DFT results

formula  space group  theory  result
tetragonal Pd4Mn  I4/m  r2SCAN  1D u_rms(Mn) at 298 K 0.084 Å; 1D u_rms(Pd) at 298 K 0.076 Å
tetragonal SnF4  I4/mmm  r2SCAN+rVV10  1D u_rms(Sn) at 298 K 0.077 Å; 1D u_rms(F) at 298 K 0.117 Å
1T-HfSe2  -  r2SCAN+rVV10  1D u_rms(Hf) at 298 K 0.096 Å; 1D u_rms(Se) at 298 K 0.091 Å
hexagonal K3SiNO3F6  P63/mmc  r2SCAN  1D u_rms(K) at 298 K 0.146 Å; 1D u_rms(Si) at 298 K 0.115 Å; 1D u_rms(N) at 298 K 0.126 Å; 1D u_rms(O) at 298 K 0.146 Å; 1D u_rms(F) at 298 K 0.163 Å
tetragonal CuK5PoO2  P4/mmm  r2SCAN+rVV10  1D u_rms(K) at 298 K 0.152 Å; 1D u_rms(Cu) at 298 K 0.116 Å; 1D u_rms(Po) at 298 K 0.134 Å; 1D u_rms(O) at 298 K 0.130 Å
Ba2ZnAsN  P21/m  r2SCAN+rVV10  1D u_rms(Ba) at 298 K 0.101 Å; 1D u_rms(Zn) at 298 K 0.100 Å; 1D u_rms(As) at 298 K 0.102 Å; 1D u_rms(N) at 298 K 0.111 Å
tetragonal GaMn2Ge  I4mm  r2SCAN  1D u_rms(Mn) at 298 K 0.080 Å; 1D u_rms(Ga) at 298 K 0.088 Å; 1D u_rms(Ge) at 298 K 0.086 Å
tetragonal FeCoCaF6  P42nm  r2SCAN+U  1D u_rms(Ca) at 298 K 0.099 Å; 1D u_rms(Co) at 298 K 0.087 Å; 1D u_rms(Fe) at 298 K 0.089 Å; 1D u_rms(F) at 298 K 0.127 Å
rhombohedral Sc2Rb3Cl9  R-3c  r2SCAN+rVV10  1D u_rms(Rb) at 298 K 0.182 Å; 1D u_rms(Sc) at 298 K 0.132 Å; 1D u_rms(Cl) at 298 K 0.162 Å
SrIr2Ge2  I4/mmm  r2SCAN  1D u_rms(Sr) at 298 K 0.082 Å; 1D u_rms(Ir) at 298 K 0.067 Å; 1D u_rms(Ge) at 298 K 0.072 Å
orthorhombic Cu2O3  Cmmm  r2SCAN  1D u_rms(Cu) at 298 K 0.072 Å; 1D u_rms(O) at 298 K 0.084 Å
Ag2InAlTe4  I-4  r2SCAN+rVV10  1D u_rms(Ag) at 298 K 0.178 Å; 1D u_rms(In) at 298 K 0.132 Å; 1D u_rms(Al) at 298 K 0.123 Å; 1D u_rms(Te) at 298 K 0.130 Å
Ba2CoSbO6  I4/mmm  r2SCAN+U  1D u_rms(Ba) at 298 K 0.072 Å; 1D u_rms(Co) at 298 K 0.073 Å; 1D u_rms(Sb) at 298 K 0.052 Å; 1D u_rms(O) at 298 K 0.083 Å
orthorhombic Er2SrS4  Pnma  r2SCAN  1D u_rms(Sr) at 298 K 0.098 Å; 1D u_rms(Er) at 298 K 0.083 Å; 1D u_rms(S) at 298 K 0.089 Å
cubic ScMgCu3Se4  P-43m  r2SCAN  1D u_rms(Cu) at 298 K 0.140 Å; 1D u_rms(Mg) at 298 K 0.110 Å; 1D u_rms(Sc) at 298 K 0.089 Å; 1D u_rms(Se) at 298 K 0.107 Å
orthorhombic CsPrS2O8  Pnna  r2SCAN  1D u_rms(Cs) at 298 K 0.137 Å; 1D u_rms(Pr) at 298 K 0.104 Å; 1D u_rms(S) at 298 K 0.100 Å; 1D u_rms(O) at 298 K 0.124 Å